{"formula": "BaAl4", "sg": "I4/mmm, No. 139", "case": "Cd_Al center (5-fold site), -1.5% biaxial strain in the (001) plane, 1/20 doping", "xc": "DFT-PBEsol", "length of lattice vector a [Å]": 4.442, "cell length c [Å]": 11.47, "average nearest-neighbor distance at the 5-coordinate dopant site [Å]": 2.734, "relative change in mean atomic volume [%]": 0.915}
{"formula": "Y5ScN6", "sg": "C2/m, No. 12", "case": "Hf_Y center (site 3 of 3), substituted fraction x = 1/15", "xc": "rVV10", "remark": "doubtful: it includes the strain energy of another functional's geometry", "substitution energy [eV]": -0.71}